DFT results

| crystal | functional | result |
|---|---|---|
| magnesium hydride (100) covered by cubic zinc sulfide (110) | r2SCAN+rVV10 | work of separation 0.804 J/m^2; shortest nearest-neighbor distance across the interface 1.64 Å; interfacial dipole energy 0.783 eV |
| cadmium chloride (0001) deposited on indium phosphate (010) | r2SCAN+rVV10 with HSE06 band edges | ΔEv (CdCl₂ relative to InPO₄) 1.06 eV; ΔEc (CdCl₂ relative to InPO₄) 1.40 eV |